Computed values

OFR2 gives Cd substituting for Mg in SrMgTiPt2 (I-4m2) (1 in 5) (remark: doubtful: it includes the strain energy of another functional's geometry) a substitution energy of 0.65 eV.
HISS predicts that Au3Ag2BiIn2 (Fmmm) (remark: doubtful: the cell and its end members may not have kept one structure) has an energy relative to the composition-weighted average of Au3Ag3In2 and Au3Bi3In2 in their Pmmm forms of 31.44 meV atom⁻¹.
r2SCAN meta-GGA gives In2SnS (I-42d) a cell length a of 6.233 angstrom, a lattice parameter c of 12.79 angstrom, a density of 5.085 g cm⁻³, an average nearest-neighbor distance ⟨dNN⟩ of 2.694 angstrom and a shortest interatomic contact of 2.665 angstrom.
r2SCAN meta-GGA gives substitutional Si on the Ga site (site 2 of 4) in InGa2AsSb2 (P3m1) (1 in 12) a cell length a of 4.336 angstrom, a lattice parameter c of 21.33 angstrom, an average bond length at the dopant site (4 nearest neighbors) of 2.639 angstrom and a volume change per atom of 0.502 %.
DFT (PBEsol) predicts that Ca2SiTe2Se2 (Cmmm) has an enthalpy of formation of -0.93 eV/atom.
DFT (PBEsol) predicts that a neutral Pt monovacancy (next to 4 In, 6 Pd and 2 Pt) in PtPdIn (C2/m) (36-atom cell, from the pure elements) has a formation energy E_f of 0.93 eV.
DFT-LDA gives SnGe3 (R3m) an average DOS within approximately ±0.4 eV of the Fermi level of 0.077 states/eV per atom.
PET-OMat-S (machine-learned potential) predicts that the (110) surface of Ti2CrRh (P4/mmm) (10.6 Å film) has a surface energy of 2.15 J m⁻².
TASK gives CeNbO4(001) (I41/a) (5.6 Å film) a highest spin moment of any atom of 0.993 μ_B.
DFT (PBEsol) gives a (100) film of Zr2ZnIn (about 11 Å thick ({110} on the underlying tetragonal axes), with Ga for the outermost In) an average DOS within approximately ±0.2 eV of the Fermi level of 1.015 states/eV per atom.
DFT-LDA predicts that a neutral Sb antisite on the Ge site in Ti5Ge2Sb (I4/mcm) (32-atom cell) has an average DOS within approximately ±0.4 eV of the Fermi level of 0.991 states/eV per atom.
DFT-LDA predicts that AgCuZn2(100) (I-4m2) (9.3 Å film) (remark: doubtful) has an average DOS within approximately ±0.2 eV of the Fermi level of 0.323 states/eV per atom.
HSE06 hybrid DFT gives Cs2NaFeH6(11-20) (P-3m1) (12.3 Å film) an ionization potential (IP) of 3.61 eV.
HSE06 hybrid DFT gives substitutional B on the Al site in beta-Al2TiO5 (Cmcm) (1 in 12) (remark: doubtful: the result may have an error that comes from the set-up or the analysis) an average bond length at the dopant site (6 nearest neighbors) of 1.875 angstrom.
PET-OMat-S (machine-learned potential) predicts that NbCoC2 (P4/mmm) has an atomic volume of 10.1 Å³ per atom.
DFT (PBEsol) predicts that CrPt6Sb (P4/mmm) has a cell length a of 3.939 angstrom and a lattice parameter c of 7.954 angstrom.
DFT (PBEsol) predicts that AgAuIn2Te8 (P-1) has a Debye temperature from elastic constants of 174.7 K.
r2SCAN meta-GGA gives substitutional Re on the Ga site in alpha-Ga2O3 (1 in 16) a net spin magnetic moment per cell of 2.074 μ_B.
HSE12s predicts that La4Ir2Rh(110) (C2/m) (12.2 Å film) (remark: doubtful: it includes the strain energy of another functional's geometry) has a surface energy of 1.01 J m⁻².
optB88-vdW predicts that TaNb2Se6H3 (Cm) (remark: doubtful) has a conduction-band effective mass of 0.71 m0.
PBEsol+DMFT predicts that a substitutional vanadium dopant in diamond-cubic Ge (Fd-3m) (1 in 54) has a largest lasting magnetic moment of any d shell in the paramagnetic regime of 2.915 μ_B and a max. d-shell μ_inst of 3.235 μ_B.
DFT (PBEsol) predicts that V4CrMn (P4/mmm) has an enthalpy of formation of -0.17 eV/atom.
r2SCAN meta-GGA predicts that Pu2TaRh9 (P-3m1) has a cell length a of 5.561 angstrom, a lattice parameter c of 6.824 angstrom, a density of 14.50 g cm⁻³, an average nearest-neighbor distance ⟨dNN⟩ of 2.757 angstrom and a shortest interatomic contact of 2.752 angstrom.
TM predicts that a neutral Y-on-Bi antisite in half-Heusler YPdBi (F-43m) (24-atom cell, from the pure elements) has a formation energy E_f of 2.99 eV.